{"compound": "CoPtGa2Te6", "space_group": "P-31m", "method": "r2SCAN+rVV10", "density [g/cm³]": 7.65, "energy above competing phases [meV/atom]": 164, "cohesive energy [eV/atom]": 3.42, "states at Fermi level [per eV per atom]": 0.11}
{"compound": "SnNi3O5", "space_group": "Cm, No. 8", "method": "r2SCAN+U+rVV10", "density [g/cm³]": 6.48}
{"compound": "TaIrO5", "space_group": "Pmma, No. 51", "method": "r2SCAN+rVV10", "density [g/cm³]": 9.24, "cohesive energy [eV/atom]": 6.26, "states at Fermi level [per eV per atom]": 0.21}
{"compound": "NiP (nickel monophosphide)", "space_group": "I4/mmm, No. 139", "system": "NM calculation", "method": "r2SCAN+rVV10", "density [g/cm³]": 4.93, "cohesive energy [eV/atom]": 4.60, "states at Fermi level [per eV per atom]": 0.693}
{"compound": "TaMg4N4", "space_group": "P-1, No. 2", "method": "DFT (r2SCAN)", "density [g/cm³]": 5.26, "energy above competing phases [meV/atom]": 77, "cohesive energy [eV/atom]": 4.83, "states at Fermi level [per eV per atom]": 0.13}
{"compound": "Ru2P2S", "space_group": "Cmc21, No. 36", "method": "r2SCAN+rVV10", "density [g/cm³]": 6.62, "energy above competing phases [meV/atom]": 257, "cohesive energy [eV/atom]": 5.19, "states at Fermi level [per eV per atom]": 0.05}
{"compound": "Mg2SiTe4", "space_group": "P-42c, No. 112", "method": "r2SCAN+rVV10", "density [g/cm³]": 3.52, "cohesive energy [eV/atom]": 3.13}
{"compound": "NbLi3O3", "space_group": "C2/m, No. 12", "method": "DFT (r2SCAN)", "density [g/cm³]": 3.99, "cohesive energy [eV/atom]": 4.99}